unsupported (001) nanosheet comprising 2 cationic layers of t-Hf0.5Zr0.5O2 (P42/nmc), indices in the a, b, c = 3.6, 3.6, 5.2 Å setting, Hf/Zr alternating plane by plane, after adsorption of 2 H2O per side per 26 Å² cell | HSE06 on r2SCAN+rVV10 geometries (remark: the same calculation in r2SCAN+rVV10 missed its lab check; it may have no barrier to the lower form; only metastable) | surface energy (mean of both faces, relative to the crystal and free H2O at 0 K): 0.1 J/m²